Simulation summary

At the optB86b-vdW level, an antiparallel bilayer of SnS2 on GaS sliding from AbbA BaC to AbbA CbA stacking (site letters run upward, cations lowercase and anions uppercase, layers constrained to equal in-plane lattice constants) (remark: not checked against measurements) shows a lattice constant of 3.628 Å, a change in the electrostatic potential offset (upper vacuum plateau minus lower) of 11.7 mV and an out-of-plane 2D switchable polarisation (magnitude of ΔP_z/2) of 0.052 pC/m.